DFT results

cubic gallium(III) phosphide, Ga_P, charge +1, spin 3/2, about Td symmetry, nucleus: P with 4 Ga at 2.34 to 2.37 Å, 3.88 Å from the atom with the most spin, mean of 12 alike; r2SCAN on HSE06 geometries (remark: the ground state is unsure; the isotropic part lacks core polarization); isotropic ³¹P hyperfine coupling constant 21.6 MHz; b(³¹P) (A∥ = a + 2b) 7.21 MHz